Computed values

Calculations on Cu2BiInSe4 [I-42m] with PBE0 yield a theoretical minimum direct energy gap of 2.246 eV and a median optical transition energy of 4.893 eV. With TPSSh, we obtain for InSiO3 [P-31m] (-3% uniaxial strain along [1-100], other dimensions held) a theoretical minimum direct energy gap of 3.468 eV. Calculations on MgCdHg4S6 [Cm] (-0.8% uniaxial strain along [100]) with HSE06 hybrid DFT yield a theoretical minimum direct energy gap of 1.362 eV, a total energy per atom referenced to zero strain of 0.267 meV/atom and a uniaxial tensile stress (negative in compression) of -0.407 GPa. Calculations on Be6CdHgSe8 [F-43m] (on the lattice of Be6CdHgS8) with TPSSh yield a theoretical minimum direct energy gap of 2.836 eV and a median optical transition energy of 7.225 eV. With evGW0@r²SCAN, we obtain for C5FeO5 [C2/c] (-1% biaxial strain in the (001) plane) a theoretical minimum direct energy gap of 6.808 eV. Calculations on Zn2HgSSe2 [Cmc21] with SCAN0 yield a theoretical minimum direct energy gap of 2.534 eV. Calculations on Mg7Se5Te2 [R3m] (+2% uniaxial strain along [11-20], other dimensions held) with PBEsol+D3 yield a theoretical minimum direct energy gap of 1.537 eV. With HSE06 hybrid DFT, we obtain for PbHgS2 [P3m1] a theoretical minimum direct energy gap of 1.437 eV. With DD-r²SCANH, we obtain for C7H5F2NO [P2_1] (at 2 GPa) a theoretical minimum direct energy gap of 6.427 eV. With MGGAC, we obtain for AuInS2 [P4_2/m] (+1% biaxial strain in the (001) plane) a theoretical minimum direct energy gap of 3.852 eV. Calculations on ordered Ga0.25Al0.75P0.75As0.25 [R3m] (on the lattice of GaAl3P3Sb) with r2SCAN meta-GGA yield a theoretical minimum direct energy gap of 1.736 eV. With HSEsol, we obtain for ZnTl3AsSe4 [P1] a theoretical minimum direct energy gap of 0.675 eV. With DFT (PBEsol), we obtain for Ca2HfSe4 [P2_1/m] a theoretical minimum direct energy gap of 1.587 eV. Calculations on ordered In0.5Al0.5S0.25Te0.75 [P3m1] (on the lattice of In2Ga2STe3) with HSE06+D3(BJ) yield a theoretical minimum direct energy gap of 1.139 eV. With MGGAC, we obtain for Al2SSe2 [I4_1md] (-2.4% uniaxial strain along [110]) a theoretical minimum direct energy gap of 3.732 eV. Calculations on C20H10N2 [P-1] (at 2 GPa) with HSE06+D3 yield a theoretical minimum direct energy gap of 1.399 eV. Calculations on GeAl2S4 [C2/m] with DFT (PBEsol) yield a theoretical minimum direct energy gap of 1.264 eV. Calculations on MgZn6S7 [R3m] with HSE06 hybrid DFT yield a theoretical minimum direct energy gap of 3.447 eV. With B3LYP, we obtain for CdMg3S2Te2 [R3m] a theoretical minimum direct energy gap of 1.997 eV. Calculations on Mg3MoN4 [Pmn21] (+0.75% biaxial strain in the (010) plane) with DSH yield a theoretical minimum direct energy gap of 5.163 eV. Calculations on CaS2C2O6H6 [R-3] (on the lattice of CaS2C2O6F6) with LC-ωPBE yield a theoretical minimum direct energy gap of 11.82 eV. Calculations on ordered Mg0.5Zn0.5Se [R3m] (+0.8% biaxial strain in the (10-10) plane) with SCAN yield a theoretical minimum direct energy gap of 2.035 eV. With HSE06 hybrid DFT, we obtain for Sr6AsP2At3 [C2/m] (-2% uniaxial strain along [100]) a theoretical minimum direct energy gap of 2.182 eV. Calculations on Cd3S2Te [Cm] (+1.5% biaxial strain in the (001) plane) with GW (G₀W₀@PBEsol) yield a theoretical minimum direct energy gap of 1.056 eV.